Calculated properties

interstitial H at the coincidence interface of tetragonal MoSi2(110) with TiN(001), areal solute density 1/1.06 nm⁻², commensurate 6:12 surface cells, θ = 1.7°, ε(TiN) = 2.7%, -3.8%; RPBE (remark: not checked against measurements; an idealized interface, with no sites tried inside the TiN); segregation energy at the most stable site, relative to an interstitial site in bulk MoSi₂ (negative = favourable) -1.02 eV
gaseous S2F2⁺, doublet, cation of: disulfur difluoride; ωB97X-D3(BJ); partial charge per F atom (Hirshfeld) 0.02 e; partial charge per S atom (Hirshfeld) 0.48 e; Hirshfeld N_α − N_β for each F atom 0.08; Hirshfeld N_α − N_β for each S atom 0.42
a-HfO₂ slab with 6.7 surface OH per nm², reaction Hf(MeCp)2Me(OMe) → Hf(MeCp)2(OMe)* + Me* (Hf(MeCp)2Me(OMe) = methoxo(methyl)bis(methylcyclopentadienyl)hafnium), 1.19 nm² supercell, gas pressure 10 Pa; transition-state theory on optB88-vdW//r2SCAN+rVV10 (remark: r2SCAN+rVV10 missed its lab check on sticking probabilities; a lower path may exist; one patch of a glass that a learned potential made; other bonds change too; with estimated vibrations); log10 of the forward rate constant from the adsorbed state (s⁻¹) at 250 °C -6.0
non-crystalline In–Ga–Zn oxide with [In]:[Ga]:[Zn] = 5:1:6, In atom (neighbours O at 2.08, 2.12, 2.13, 2.15 and 2.17 Å; nearest metal Zn at 3.02 Å; 4.37 Å from the defect) at an O vacancy holding one H (charge 0; as H on metal; the missing O was bonded to 2 In and 2 Zn; nearest metals In at 1.8 Å, In at 2.0 Å, In at 2.5 Å, Zn at 2.5 Å and Zn at 2.8 Å); LAK on r2SCAN geometries (remark: not checked against measurements; a learned potential made the glass; it may ionize in a larger cell; the isotropic part lacks core polarization; this form is never the stable one in HSE06); Fermi contact term for ¹¹⁵In 48.3 MHz; smallest-magnitude eigenvalue of the In-115 hyperfine matrix 45.1 MHz; ¹¹⁵In hyperfine interaction along the principal axis of second-strongest coupling 45.3 MHz; largest-magnitude principal value of the ¹¹⁵In hyperfine tensor 54.5 MHz